With harmonic transition-state theory on optB88-vdW//rev-vdW-DF2, we obtain for the reaction IrCp(CO)2* → Ir(cyclo[CCHCHCHCH])(CO)2* + H* on Ir(100) (remark: the same calculation in rev-vdW-DF2 missed its lab check on barriers; an adsorbate's ring lies on the surface, and has nearly left its metal; it probably has a faster way to split) a decadic logarithm of the forward rate coefficient in s⁻¹ at 200 °C of 5.9, a decadic logarithm of the forward rate coefficient in s⁻¹ at 300 °C of 7.2, a decadic logarithm of the forward rate coefficient in s⁻¹ at 400 °C of 8.1 and a log10 of the site-normalized backward rate constant in s⁻¹ at unit coverages, 300 °C of 0.7.
Calculations on the reaction HfH(cyclo[CCHCHCHCH])Cp(NH)* → HfHCp(NH)* + cyclo[CCHCHCHCH]* on Hf/N-terminated HfN(100) with harmonic transition-state theory on optB88-vdW//rev-vdW-DF2 (remark: the same calculation in rev-vdW-DF2 missed its lab check on barriers; only an estimate, as no saddle converged) yield a decadic logarithm of the forward rate coefficient in s⁻¹ at 200 °C of -2.4, a decadic logarithm of the forward rate coefficient in s⁻¹ at 300 °C of 0.2, a decadic logarithm of the forward rate coefficient in s⁻¹ at 400 °C of 2.1 and a log10 of the site-normalized backward rate constant in s⁻¹ at unit coverages, 300 °C of 5.5.
Calculations on the reaction MoO2(acac)2* + O* → MoO2(CH3C(O)CHC(CH2)O)(acac)* + OH* on Mo(321) (acac: acetylacetonate) with harmonic transition-state theory on RPBE//rev-vdW-DF2 (remark: the barrier may be far too high, as the path may not begin at the reactant's lowest pose) yield a common logarithm of the rate constant of the forward reaction in s⁻¹ per site, at 200 °C and unit coverages of -9.4, a common logarithm of the rate constant of the forward reaction in s⁻¹ per site, at 300 °C and unit coverages of -5.8, a common logarithm of the rate constant of the forward reaction in s⁻¹ per site, at 400 °C and unit coverages of -3.2 and a log10 of the site-normalized backward rate constant in s⁻¹ at unit coverages, 300 °C of -4.8.
Calculations on the dissociation of adsorbed CH2NH into adsorbed CH2N and H on the Co/Si-terminated CoSi2(110) surface with harmonic transition-state theory on optB88-vdW//rev-vdW-DF2 (remark: the same calculation in rev-vdW-DF2 missed its lab check on barriers) yield a decadic logarithm of the forward rate coefficient in s⁻¹ at 200 °C of -0.7, a decadic logarithm of the forward rate coefficient in s⁻¹ at 300 °C of 1.7, a decadic logarithm of the forward rate coefficient in s⁻¹ at 400 °C of 3.4, a log10 of the site-normalized backward rate constant in s⁻¹ at unit coverages, 300 °C of 4.0 and a common logarithm of the reaction probability per molecule striking the surface from the gas at 300 °C of 0.0.